Simulation summary

- AlInSe2 (space group Cm): HSE06+D3(BJ) calculated band gap 1.91 eV
- LuYO4 (space group Cm), (010) surface, 5.4 Å film: TM (remark: doubtful: the run may have ended in a false, metastable or unconverged electronic or spin state) calculated band gap 1.27 eV
- monoclinic ZrTi2SnSe8 (space group C2/m), ultrathin sheet, 1 layer: DFT-LDA calculated band gap 0.00 eV
- orthorhombic LiSrAs (space group Pnma): GW (G₀W₀@HSE06) calculated band gap 2.03 eV
- monoclinic Bi3SbS2Te4 (space group Pm), ultrathin sheet, 2 layers: r²SCAN+rVV10 calculated band gap 0.41 eV
- SbH4I (space group P4/nmm): HSE06+D3 calculated band gap 4.07 eV
- (1 1 0)-oriented tetragonal Ti2PdCu2 surface (space group P4/nmm), 9.0 Å film: HSEsol calculated band gap 0.00 eV
- trigonal Ca2MnI6 (space group P-31m): SOGGA calculated band gap 1.84 eV
- Ti2InN, (11-20) film, about 9 Å thick (on the ordered crystal's own axes): hybrid DFT (HSE06) calculated band gap 0.00 eV
- NbPtSi (space group Pnma), (001) surface, 14.7 Å film: DFT (PBEsol) calculated band gap 0.00 eV
- (10-10)-oriented hexagonal Cd3S2Te surface (space group P6_3mc), 11.1 Å film: r²SCAN+rVV10 calculated band gap 1.09 eV
- (1 1 0)-oriented monoclinic Ca2RuRhO6 surface (space group C2/m), 11.9 Å film: DFT (PBEsol) calculated band gap 0.00 eV